r²SCAN+rVV10 run on clean Mo(110), tricarbonyl(cycloheptatriene)molybdenum adsorbed on a full inhibitor layer of butanethiol (bound by BuSH → C4H9S* + ½ H2; 5.9 per nm²), 1.54 nm² cell finished: shortest distance from the molecule's H to an inhibitor's C = 2.73 Å, height of the precursor's Mo above the undisturbed layer's top heavy atom = 3.7 Å, net Bader charge of the adsorbed molecule = -0.12 e
LAK on r²SCAN geometries run on amorphous Ga-Zn oxide (Ga:Zn = 1:1), Zn atom (neighbours O at 1.88, 1.94 and 2.04 Å; H at 1.68 Å; nearest metal Zn at 2.76 Å; 1.68 Å from the defect) at an O vacancy holding one H (charge 0; as H on metal; the missing O was bonded to 2 Ga and 1 Zn; nearest metals Ga at 1.6 Å, Ga at 2.0 Å, Zn at 2.2 Å, Ga at 3.3 Å and Ga at 3.5 Å) (remark: not checked against measurements; a learned potential made the glass; it may ionize in a larger cell; the isotropic part lacks core polarization; this form is never the stable one in HSE06) finished: isotropic ⁶⁷Zn hyperfine coupling = 56.5 MHz, principal ⁶⁷Zn hyperfine value (smallest in size) = 52.1 MHz, principal ⁶⁷Zn hyperfine value (middle in size) = 53.5 MHz, principal ⁶⁷Zn hyperfine value (largest in size) = 63.9 MHz